Relaxed structures from a DFT study of a free-standing (001) film of 6 cation layers cut from polar orthorhombic (Pca21) ZrO2; polar axis c, 1×2 cell, with 2 × (OH⁻ added on the positive face and H⁺ added on the negative face), doped with 2 Sm for Zr and 1 O vacancy per 53 Å² cell

They can include metastable forms, forms that only their symmetry keeps from distorting, and reference structures, such as a clean host or a free molecule. Many lattices were held, and may come from another functional. Learned potentials proposed many of the starting structures, and made any amorphous part.

A film (4 H, 49 O, 2 Sm and 22 Zr atoms), relaxed in r2SCAN+rVV10:
77
Lattice="5.0622 0 0 0 10.5463 0 0 0 30.8" pbc="T T F"
H 1.564 1.892 6.993
O 2.175 1.249 7.381
O 2.734 4.125 7.446
H 3.491 4.75 7.409
O 4.701 5.974 8.088
O 0.622 8.608 8.171
O 0.303 3.182 8.307
O 4.425 0.54 8.665
Zr 3.573 2.408 8.695
Zr 1.203 4.891 8.748
Zr 1.195 10.446 8.775
Zr 4.098 7.702 8.901
O 2.398 6.49 9.756
O 2.801 9.169 9.769
O 2.211 1.271 10.004
O 2.712 3.824 10
O 0.417 4.609 10.689
O 4.751 7.208 10.698
O 0.479 9.82 10.747
O 4.565 2.044 10.814
Zr 3.747 0.183 11.137
Zr 3.662 5.338 11.226
Zr 1.54 8.057 11.167
Zr 1.328 2.744 11.306
O 2.378 6.602 12.417
O 2.85 9.226 12.395
O 2.342 1.299 12.497
O 2.751 3.972 12.523
O 4.703 0.578 13.147
O 4.699 5.862 13.103
O 0.434 3.238 13.201
O 0.526 8.472 13.165
Zr 3.822 7.674 13.718
Zr 1.402 10.314 13.728
Zr 3.726 2.381 13.762
Zr 1.361 5.044 13.784
O 2.347 1.171 15.01
O 2.41 6.452 14.983
O 2.82 9.084 14.968
O 2.765 3.813 15.061
O 4.717 1.882 15.597
O 0.388 4.569 15.636
O 4.743 7.177 15.649
O 0.458 9.776 15.725
Zr 1.476 7.956 16.176
Zr 3.762 0.121 16.258
Zr 1.359 2.783 16.289
Zr 3.711 5.373 16.373
O 2.369 1.368 17.507
O 2.294 6.643 17.528
O 2.672 4.006 17.622
O 2.711 9.225 17.551
O 4.702 0.609 18.091
O 0.279 3.27 18.1
O 4.667 5.973 18.208
Zr 1.407 10.408 18.713
Zr 3.664 2.416 18.875
Zr 3.596 7.645 18.932
O 0.354 8.641 18.904
Zr 1.234 4.949 19.003
O 2.246 1.134 20.036
O 2.154 6.509 20.065
O 2.703 3.745 20.169
O 2.652 9.175 20.207
O 4.649 1.705 20.588
O 0.347 4.515 20.809
O 4.448 7.203 20.829
Zr 1.087 8.083 21.122
Zr 3.642 0.146 21.374
Sm 3.456 5.343 21.614
Sm 1.395 2.541 21.65
O 0.332 9.769 21.813
O 2.021 7.122 22.716
O 2.769 1.036 22.777
O 2.601 3.932 23.193
H 1.926 7.309 23.651
H 2.932 3.269 23.807

A film (4 H, 49 O, 2 Sm and 22 Zr atoms), relaxed in r2SCAN+rVV10:
77
Lattice="5.0622 0 0 0 10.5463 0 0 0 30.6" pbc="T T F"
H 1.478 1.866 6.987
O 2.09 1.223 7.374
O 2.647 4.101 7.434
H 3.405 4.725 7.398
O 4.615 5.945 8.073
O 0.531 8.58 8.162
O 0.218 3.156 8.3
O 4.339 0.516 8.659
Zr 3.487 2.384 8.686
Zr 1.118 4.865 8.738
Zr 1.109 10.416 8.766
Zr 4.006 7.671 8.888
O 2.31 6.46 9.744
O 2.714 9.141 9.757
O 2.124 1.245 9.997
O 2.626 3.799 9.988
O 0.333 4.585 10.687
O 4.662 7.175 10.684
O 0.392 9.796 10.734
O 4.478 2.022 10.805
Zr 3.661 0.16 11.125
Zr 3.578 5.309 11.22
Zr 1.444 8.028 11.154
Zr 1.246 2.718 11.298
O 2.29 6.575 12.405
O 2.758 9.197 12.383
O 2.259 1.276 12.494
O 2.667 3.943 12.504
O 4.62 0.559 13.125
O 4.6 5.832 13.129
O 0.418 8.441 13.127
O 0.354 3.214 13.199
Zr 3.66 2.348 13.745
Zr 3.703 7.66 13.718
Zr 1.313 10.271 13.707
Zr 1.289 5.028 13.773
O 2.28 1.141 15.018
O 2.706 3.787 15.015
O 2.293 6.434 14.981
O 2.708 9.064 14.968
O 4.644 1.869 15.633
O 0.338 9.768 15.607
O 0.361 4.528 15.662
O 4.621 7.147 15.653
Zr 1.303 7.992 16.23
Zr 3.678 0.093 16.26
Zr 1.339 2.704 16.29
Zr 3.663 5.323 16.277
O 2.716 3.934 17.528
O 2.265 6.568 17.505
O 2.668 9.208 17.5
O 2.317 1.299 17.571
O 0.352 3.233 18.131
O 4.683 0.551 18.152
O 0.343 8.477 18.198
O 4.638 5.895 18.265
Zr 3.594 7.694 18.68
Zr 1.347 4.976 18.825
Zr 3.726 2.353 18.86
Zr 1.335 10.287 18.854
O 2.795 3.799 20.013
O 2.859 9.087 20.036
O 2.333 1.103 20.106
O 2.403 6.458 20.082
O 4.669 1.822 20.729
O 0.444 4.566 20.666
O 0.437 9.734 20.783
Zr 3.719 0.063 21.253
Zr 3.755 5.296 21.261
Sm 1.571 2.78 21.623
Sm 1.498 7.941 21.586
O 4.5 7.088 21.833
H 3.77 8.371 22.641
O 2.786 4.454 22.655
O 2.802 1.177 22.841
O 3.163 9.149 22.775
H 2.705 0.613 23.613

A film (4 H, 49 O, 2 Sm and 22 Zr atoms), relaxed in r2SCAN+rVV10:
77
Lattice="5.0622 0 0 0 10.5463 0 0 0 30.6" pbc="T T F"
H 1.475 1.836 7.014
O 2.085 1.194 7.408
H 3.394 4.698 7.431
O 2.636 4.074 7.468
O 4.606 5.919 8.112
O 0.521 8.557 8.189
O 0.209 3.13 8.337
O 4.332 0.491 8.704
Zr 3.478 2.358 8.721
Zr 1.109 4.84 8.775
Zr 1.102 10.389 8.802
Zr 4.001 7.647 8.925
O 2.304 6.435 9.78
O 2.706 9.115 9.792
O 2.117 1.22 10.031
O 2.62 3.772 10.02
O 0.328 4.555 10.723
O 4.658 7.148 10.719
O 0.387 9.765 10.767
O 4.47 1.995 10.854
Zr 3.656 0.13 11.16
Zr 1.441 7.999 11.192
Zr 1.242 2.689 11.336
Zr 3.573 5.28 11.252
O 2.288 6.544 12.443
O 2.758 9.166 12.421
O 2.253 1.241 12.527
O 2.662 3.913 12.532
O 4.618 0.521 13.164
O 0.357 3.181 13.246
O 4.598 5.796 13.157
O 0.419 8.411 13.155
Zr 1.31 10.233 13.745
Zr 3.657 2.312 13.775
Zr 1.29 5.003 13.807
Zr 3.713 7.625 13.755
O 2.277 1.103 15.046
O 2.705 3.757 15.033
O 2.301 6.405 15.02
O 2.711 9.025 15.013
O 4.627 1.83 15.67
O 0.364 4.501 15.703
O 4.653 7.109 15.664
O 0.348 9.737 15.662
Zr 3.669 0.035 16.294
Zr 1.327 2.669 16.289
Zr 3.658 5.311 16.304
Zr 1.328 7.957 16.296
O 2.7 3.892 17.531
O 2.287 1.259 17.588
O 2.286 6.547 17.558
O 2.69 9.173 17.57
O 0.335 3.184 18.146
O 4.646 0.524 18.192
O 4.599 5.832 18.268
O 0.348 8.452 18.253
Zr 3.707 2.32 18.839
Zr 1.313 4.962 18.786
Zr 1.327 10.272 18.85
Zr 3.651 7.643 18.868
O 2.748 3.777 19.994
O 2.285 1.11 20.136
O 2.217 6.393 20.078
O 2.756 9.117 20.1
O 4.613 1.848 20.748
O 0.405 4.519 20.676
O 0.362 9.821 20.813
O 4.436 7.166 20.949
Zr 3.692 5.239 21.117
Zr 3.669 0.089 21.291
Sm 1.382 7.96 21.492
Sm 1.503 2.766 21.584
O 2.844 4.455 22.645
O 2.897 9.246 22.811
O 2.93 1.318 22.948
H 3.426 2.069 23.296
H 2.739 9.797 23.586

A film (4 H, 49 O, 2 Sm and 22 Zr atoms), relaxed in r2SCAN+rVV10:
77
Lattice="5.0622 0 0 0 10.5463 0 0 0 31" pbc="T T F"
H 1.819 1.892 6.979
H 3.148 5.119 7.533
O 2.147 1.502 7.797
O 2.436 4.525 7.824
O 4.723 6.445 8.037
O 5.015 9.325 7.958
O 4.95 3.599 8.118
Zr 1.008 0.055 8.968
Zr 3.388 2.87 9.033
Zr 0.795 5.112 9.024
Zr 4.093 7.945 9.166
O 4.546 1.219 9.615
O 2.489 9.338 9.807
O 2.519 6.715 10.055
O 2.193 4.025 10.318
O 2.12 1.408 10.38
O 0.002 6.676 10.584
O 5.056 9.344 10.553
O 4.747 3.931 10.663
Zr 3.578 0.231 11.304
Zr 1.439 8.08 11.408
Zr 3.502 5.411 11.495
Zr 1.231 2.745 11.772
O 5.033 1.057 12.428
O 2.79 9.267 12.516
O 2.262 6.716 12.713
O 2.549 1.398 12.84
O 2.678 3.942 12.778
O 4.535 5.947 13.155
O 0.308 8.559 13.18
O 0.332 3.314 13.53
Zr 3.761 7.686 13.983
Zr 3.686 2.516 14.135
Sm 1.261 10.458 14.078
Sm 1.253 5.242 14.29
O 2.881 9.101 15.345
O 2.548 1.236 15.464
O 2.846 3.812 15.483
O 2.655 6.544 15.477
O 4.987 1.639 15.658
O 0.006 6.922 15.681
O 0.42 9.641 16.081
O 0.443 4.386 16.378
Zr 1.494 7.957 16.626
Zr 3.8 0.042 16.654
Zr 1.459 2.632 16.712
Zr 3.787 5.366 16.774
O 2.46 1.256 17.973
O 2.853 3.874 17.996
O 2.408 6.546 17.996
O 2.847 9.189 18.071
O 4.865 0.654 18.398
O 0.416 8.364 18.391
O 0.476 3.132 18.713
O 4.718 5.885 18.67
Zr 1.398 4.992 19.172
Zr 1.379 10.195 19.174
Zr 3.788 2.297 19.258
Zr 3.824 7.68 19.402
O 2.369 1.065 20.494
O 2.705 3.7 20.468
O 2.288 6.279 20.523
O 4.997 9.409 20.5
O 2.496 9.007 20.837
O 4.789 1.576 21.234
O 0.209 4.263 21.308
O 4.634 6.932 21.262
Zr 1.493 2.656 21.75
Zr 3.473 5.163 21.793
Zr 3.803 10.464 21.799
Zr 0.987 8.093 21.941
O 2.32 0.978 23.04
O 2.53 3.873 22.998
O 4.951 9.329 23.047
O 2.283 6.821 23.086
H 2.39 1.118 23.988
H 2.189 6.617 24.021

A film (4 H, 49 O, 2 Sm and 22 Zr atoms), relaxed in r2SCAN+rVV10:
77
Lattice="5.0622 0 0 0 10.5463 0 0 0 31" pbc="T T F"
H 1.895 2.019 6.987
H 3.316 5.164 7.542
O 2.285 1.567 7.746
O 2.598 4.572 7.821
O 0.1 9.344 7.892
O 4.929 6.487 8.041
O 0.066 3.662 8.163
Zr 1.158 0.071 8.892
Zr 3.54 2.896 8.99
Zr 0.981 5.184 9.06
Zr 4.234 7.988 9.138
O 4.686 1.238 9.504
O 2.644 9.38 9.736
O 2.663 6.725 10.015
O 2.279 1.456 10.341
O 2.405 4.057 10.335
O 0.14 9.366 10.467
O 0.115 6.708 10.61
O 4.935 3.959 10.732
Zr 3.733 0.268 11.232
Zr 1.562 8.128 11.419
Zr 3.639 5.458 11.49
Zr 1.37 2.758 11.727
O 0.215 1.063 12.238
O 2.912 9.383 12.446
O 2.309 6.602 12.671
O 2.792 1.5 12.849
O 2.701 4.069 12.853
O 0.534 8.621 13.067
O 4.75 5.835 13.251
O 0.471 3.276 13.558
Sm 1.29 0.003 14.013
Zr 1.331 5.167 14.121
Sm 3.81 7.847 14.11
Zr 3.734 2.649 14.23
O 2.672 3.902 15.442
O 2.313 6.454 15.432
O 2.511 1.349 15.473
O 2.576 9.209 15.513
O 4.949 1.614 15.659
O 0.07 9.541 15.758
O 0.221 4.374 15.983
O 4.816 6.938 16.003
Zr 3.693 0.07 16.645
Zr 1.332 2.735 16.655
Zr 3.654 5.43 16.721
Zr 1.313 8.018 16.656
O 2.312 1.345 17.976
O 2.683 3.961 17.971
O 2.291 6.639 18.003
O 2.705 9.277 18.141
O 0.251 8.543 18.347
O 4.753 0.732 18.381
O 0.285 3.287 18.54
O 4.613 5.967 18.671
Zr 3.661 2.378 19.2
Zr 1.276 5.081 19.198
Zr 1.273 10.308 19.216
Zr 3.7 7.759 19.384
O 2.612 3.778 20.447
O 2.292 1.169 20.506
O 2.195 6.376 20.527
O 4.9 9.48 20.518
O 2.394 9.108 20.879
O 4.727 1.656 21.202
O 0.136 4.344 21.233
O 4.546 7.014 21.263
Zr 1.419 2.737 21.75
Zr 3.725 0.009 21.803
Zr 3.394 5.254 21.761
Zr 0.891 8.181 21.963
O 2.248 1.08 23.049
O 2.455 3.973 22.981
O 2.192 6.893 23.088
O 4.863 9.428 23.064
H 2.318 1.219 23.997
H 2.091 6.652 24.013

A film (4 H, 49 O, 2 Sm and 22 Zr atoms), relaxed in r2SCAN+rVV10:
77
Lattice="5.0622 0 0 0 10.5463 0 0 0 31.1" pbc="T T F"
H 1.932 1.956 6.985
H 3.253 5.214 7.572
O 2.253 1.578 7.812
O 2.54 4.617 7.855
O 0.044 9.4 7.984
O 5.058 3.683 8.146
O 4.822 6.528 8.08
Zr 1.104 0.133 8.988
Zr 3.489 2.949 9.047
Zr 0.897 5.199 9.054
Zr 4.188 8.037 9.21
O 4.641 1.302 9.633
O 2.582 9.415 9.828
O 2.624 6.79 10.109
O 2.21 1.489 10.392
O 2.311 4.108 10.354
O 0.1 6.761 10.628
O 0.091 9.435 10.576
O 4.843 4.019 10.681
Zr 3.661 0.318 11.325
Zr 3.609 5.5 11.527
Zr 1.52 8.163 11.474
Zr 1.311 2.845 11.78
O 0.047 1.175 12.448
O 2.851 9.377 12.538
O 2.68 4.138 12.849
O 2.391 6.76 12.767
O 2.625 1.53 12.85
O 4.774 5.984 13.213
O 0.358 8.643 13.164
O 0.385 3.493 13.479
Zr 3.846 7.738 14.074
Sm 1.323 10.537 14.098
Zr 3.787 2.579 14.161
Zr 1.341 5.26 14.241
O 2.82 3.814 15.397
O 2.529 6.558 15.357
O 2.913 9.13 15.385
O 2.619 1.275 15.483
O 5.048 1.683 15.589
O 0.006 7.084 15.634
O 0.554 4.455 15.94
O 0.446 9.742 16.064
Zr 1.492 8.029 16.645
Zr 3.818 0.084 16.697
Zr 1.458 2.736 16.653
Sm 3.833 5.388 16.846
O 2.403 1.327 17.976
O 2.622 3.894 18.063
O 2.267 6.68 18.084
O 2.797 9.292 18.097
O 0.312 8.526 18.349
O 4.837 0.797 18.417
O 0.203 3.418 18.421
O 4.661 6.046 18.953
Zr 3.699 2.419 19.22
Zr 1.336 10.296 19.186
Zr 1.335 5.114 19.299
Zr 3.785 7.826 19.487
O 2.321 1.203 20.516
O 2.691 3.82 20.51
O 4.962 9.503 20.521
O 2.252 6.424 20.628
O 2.458 9.151 20.874
O 4.779 1.717 21.231
O 0.222 4.374 21.267
O 4.586 7.092 21.439
Zr 3.796 0.069 21.807
Zr 1.498 2.771 21.803
Zr 3.478 5.301 21.821
Zr 0.979 8.237 22.031
O 2.528 4.019 23.033
O 2.333 1.115 23.077
O 4.96 9.543 23.079
O 2.237 6.972 23.187
H 2.414 1.237 24.027
H 2.136 6.743 24.115

A film (4 H, 49 O, 2 Sm and 22 Zr atoms), relaxed in r2SCAN+rVV10:
77
Lattice="5.0622 0 0 0 10.5463 0 0 0 31.3" pbc="T T F"
H 1.938 1.511 6.983
O 2.16 1.329 7.901
H 3.207 5.103 7.898
O 2.456 4.499 8.052
O 0.01 9.232 8.226
O 4.804 6.372 8.457
O 5.035 3.58 8.679
Zr 3.325 2.739 9.114
Zr 1.045 10.541 9.238
Zr 0.943 5.139 9.461
Zr 4.151 7.946 9.499
O 4.552 1.168 9.774
O 2.557 9.304 10.104
O 2.548 6.659 10.384
O 2.152 1.412 10.524
O 2.592 3.946 10.58
O 0.081 9.379 10.833
O 0.036 6.803 10.982
O 0.124 4.199 11.272
Zr 3.653 0.276 11.541
Zr 3.638 5.452 11.817
Zr 1.516 8.114 11.767
Zr 1.407 2.755 12.067
O 0.108 1.136 12.58
O 2.86 9.32 12.808
O 2.694 1.4 13.002
O 2.701 4.183 13.079
O 2.405 6.737 13.078
O 0.358 8.569 13.476
O 4.732 5.864 13.655
O 0.832 3.191 14.035
Sm 1.357 10.532 14.319
Zr 3.821 7.741 14.383
Sm 3.827 2.653 14.491
Zr 1.372 5.166 14.508
O 2.84 9.122 15.643
O 2.437 6.543 15.684
O 2.506 1.265 15.81
O 2.728 4.031 15.835
O 4.87 7.084 16.11
O 0.347 9.71 16.242
O 4.95 1.718 16.29
O 0.323 4.503 16.328
Zr 1.42 8.07 16.917
Zr 3.786 0.124 16.999
Zr 1.441 2.781 16.987
Zr 3.731 5.475 17.026
O 2.403 1.39 18.306
O 2.793 4.022 18.32
O 2.379 6.682 18.275
O 2.776 9.294 18.373
O 0.344 8.53 18.647
O 4.787 0.712 18.819
O 0.392 3.305 18.879
O 4.719 6.003 18.921
Zr 3.76 2.409 19.537
Zr 1.363 5.101 19.51
Zr 1.364 10.32 19.511
Zr 3.799 7.779 19.675
O 2.364 1.179 20.828
O 2.691 3.791 20.779
O 2.303 6.387 20.818
O 5.005 9.487 20.83
O 2.492 9.113 21.142
O 0.22 4.364 21.542
O 4.651 7.018 21.537
O 4.798 1.684 21.562
Zr 3.811 0.019 22.104
Zr 1.505 2.745 22.079
Zr 3.48 5.265 22.078
Zr 0.98 8.196 22.248
O 2.54 3.989 23.304
O 2.333 1.072 23.365
O 2.297 6.914 23.376
O 4.942 9.421 23.364
H 2.396 1.188 24.317
H 2.211 6.702 24.31

A film (4 H, 49 O, 2 Sm and 22 Zr atoms), relaxed in r2SCAN+rVV10:
77
Lattice="5.0622 0 0 0 10.5463 0 0 0 31.2" pbc="T T F"
H 1.904 1.616 6.98
O 2.204 1.328 7.848
H 3.262 5.052 7.868
O 2.514 4.452 8.041
O 0.057 9.184 8.119
O 4.903 6.331 8.382
O 0.03 3.55 8.679
Zr 3.379 2.71 9.087
Zr 1.095 10.477 9.12
Zr 4.179 7.878 9.401
Zr 1.001 5.121 9.455
O 4.612 1.108 9.66
O 2.593 9.255 9.978
O 2.598 6.589 10.293
O 2.252 1.388 10.5
O 2.653 3.907 10.594
O 0.099 9.295 10.693
O 0.037 6.731 10.93
O 0.195 4.154 11.266
Zr 3.749 0.229 11.445
Zr 1.539 8.067 11.65
Zr 3.678 5.379 11.854
Zr 1.454 2.716 12.021
O 0.327 0.982 12.355
O 2.881 9.345 12.633
O 2.311 6.577 12.939
O 2.79 1.368 13.061
O 2.754 3.97 13.157
O 0.568 8.711 13.328
O 4.753 5.87 13.642
O 0.468 3.181 13.938
Zr 1.352 10.532 14.065
Sm 3.77 7.904 14.31
Zr 1.386 5.116 14.417
Zr 3.775 2.413 14.62
O 4.595 0.254 14.791
O 2.245 9.202 15.547
O 2.094 1.378 15.578
O 2.764 3.927 15.702
O 2.336 6.502 15.686
O 0.364 4.701 16.335
O 4.645 7.482 16.495
O 4.564 2.133 16.59
Sm 3.675 0.018 16.887
Zr 1.338 2.826 16.936
Zr 3.66 5.498 16.986
Zr 1.403 8.07 17.06
O 0.625 9.9 17.675
O 2.671 4.064 18.238
O 2.365 1.404 18.296
O 2.216 6.611 18.295
O 2.853 9.083 18.5
O 0.324 3.278 18.896
O 4.62 6.032 18.927
Zr 3.596 2.528 19.491
Zr 1.233 5.055 19.537
Zr 1.402 10.36 19.548
Zr 3.611 7.661 19.78
O 4.657 0.758 20.046
O 0.39 8.58 20.008
O 2.679 3.879 20.769
O 2.212 6.431 20.841
O 2.257 1.372 20.876
O 2.637 9.247 21.111
O 0.216 4.427 21.445
O 4.499 7.014 21.749
Zr 3.845 0.339 22.042
Zr 1.096 8.061 22.014
Zr 3.471 5.268 22.122
Zr 1.471 2.792 22.238
O 4.762 2.002 22.554
O 0.127 9.605 22.746
O 2.4 1.108 23.432
O 2.516 4.062 23.388
O 2.229 6.875 23.377
H 2.829 1.482 24.211
H 1.942 6.517 24.22

A film (4 H, 49 O, 2 Sm and 22 Zr atoms), relaxed in r2SCAN+rVV10:
77
Lattice="5.0622 0 0 0 10.5463 0 0 0 30.7" pbc="T T F"
H 1.609 1.99 7.011
O 2.21 1.352 7.422
O 2.745 4.242 7.5
H 3.502 4.868 7.459
O 4.714 6.083 8.104
O 0.612 8.729 8.253
O 0.323 3.292 8.367
Zr 1.221 0.022 8.829
O 4.442 0.659 8.763
Zr 3.586 2.538 8.752
Zr 1.209 5.012 8.8
Zr 4.082 7.797 8.933
O 2.394 6.604 9.801
O 2.811 9.286 9.784
O 2.225 1.407 10.039
O 2.731 3.953 10.058
O 0.42 4.738 10.74
O 4.739 7.327 10.734
O 0.536 9.975 10.836
O 4.591 2.164 10.874
Zr 3.782 0.305 11.147
Zr 1.521 8.154 11.199
Zr 3.667 5.453 11.318
Zr 1.347 2.886 11.359
O 2.855 9.333 12.38
O 2.402 1.424 12.501
O 2.342 6.72 12.465
O 2.751 4.09 12.592
O 0.429 3.346 13.245
O 4.677 5.983 13.196
O 0.45 8.627 13.216
O 4.697 0.653 13.279
Zr 1.491 10.444 13.612
Zr 3.738 7.797 13.807
Zr 3.761 2.477 13.874
Zr 1.358 5.15 13.861
O 2.226 1.308 15.03
O 2.372 6.473 15.05
O 2.561 9.219 14.967
O 2.778 3.897 15.135
O 4.746 2.019 15.674
O 4.492 7.455 15.711
O 0.443 4.69 15.783
Sm 3.707 0.082 16.414
Zr 1.425 2.768 16.362
Zr 3.715 5.495 16.359
Sm 1.364 8.03 16.579
O 0.705 10.191 17.206
O 2.81 4.053 17.691
O 2.594 1.459 17.833
O 2.436 6.526 17.791
O 0.356 3.25 18.143
O 2.983 9.148 18.087
O 4.844 6.208 18.183
Zr 1.313 5.028 18.801
Zr 1.518 10.416 19.076
Zr 3.744 2.649 19.173
Zr 3.66 7.61 19.267
O 0.403 8.643 19.512
O 4.977 0.982 19.915
O 2.331 3.816 20.191
O 2.167 6.352 20.261
O 2.508 1.323 20.393
O 4.827 3.927 20.706
O 2.673 9.143 20.687
O 4.554 6.746 21.107
Zr 3.271 5.104 21.546
Zr 1.076 7.952 21.452
Zr 3.852 0.243 21.703
Zr 1.278 2.521 21.696
O 0.139 9.417 22.361
O 4.706 1.8 22.517
O 2.251 3.887 22.748
O 2.224 6.73 22.799
O 2.186 0.779 22.862
H 1.464 0.146 23.019
H 1.973 6.469 23.689

A film (4 H, 49 O, 2 Sm and 22 Zr atoms), relaxed in r2SCAN+rVV10:
77
Lattice="5.0622 0 0 0 10.5463 0 0 0 31" pbc="T T F"
H 4.206 5.843 7.013
H 1.393 2.308 7.84
O 2.123 1.634 7.901
O 4.282 6.236 7.885
O 0.16 3.384 8.323
O 1.328 8.746 8.313
O 4.424 0.325 8.668
Sm 4.015 8.268 8.962
Zr 3.804 2.304 9.099
Sm 1.087 5.352 9.134
Zr 1.305 10.516 9.127
O 2.776 3.897 10.143
O 2.573 6.686 10.282
O 2.717 9.346 10.439
O 2.365 1.28 10.464
O 5.046 6.985 10.584
O 4.816 1.874 10.93
O 0.268 9.667 10.856
O 0.372 4.497 11.069
Zr 3.719 5.478 11.53
Zr 1.48 8.068 11.529
Zr 3.747 0.18 11.65
Zr 1.462 2.822 11.596
O 2.807 4.039 12.821
O 2.407 6.661 12.85
O 2.399 1.402 12.937
O 2.809 9.289 12.936
O 4.774 5.99 13.387
O 0.427 8.586 13.424
O 4.778 0.681 13.496
O 0.46 3.305 13.542
Zr 1.399 5.106 14.108
Zr 3.792 7.736 14.138
Zr 3.784 2.465 14.16
Zr 1.418 10.357 14.163
O 2.4 1.213 15.449
O 2.792 3.866 15.407
O 2.409 6.474 15.405
O 2.815 9.119 15.49
O 4.792 7.167 15.949
O 4.751 1.93 16.021
O 0.428 4.586 16.043
O 0.43 9.838 15.99
Zr 3.777 0.142 16.69
Zr 1.414 2.792 16.662
Zr 3.753 5.443 16.69
Zr 1.411 8.03 16.672
O 2.402 1.404 17.96
O 2.78 4.03 17.955
O 2.399 6.687 17.977
O 2.808 9.321 18.121
O 0.375 8.544 18.383
O 4.799 0.739 18.481
O 0.401 3.327 18.567
O 4.716 6.009 18.614
Zr 3.761 2.427 19.191
Zr 1.369 5.127 19.184
Zr 1.366 10.341 19.211
Zr 3.796 7.794 19.375
O 2.712 3.823 20.435
O 2.377 1.215 20.492
O 2.311 6.415 20.499
O 5.002 9.528 20.529
O 2.49 9.15 20.863
O 4.806 1.721 21.231
O 0.238 4.402 21.219
O 4.654 7.054 21.238
Zr 1.511 2.784 21.738
Zr 3.815 0.062 21.796
Zr 3.492 5.295 21.75
Zr 0.977 8.239 21.956
O 2.32 1.114 23.035
O 2.551 4.016 22.97
O 2.289 6.933 23.062
O 4.94 9.469 23.064
H 2.371 1.234 23.987
H 2.186 6.684 23.985
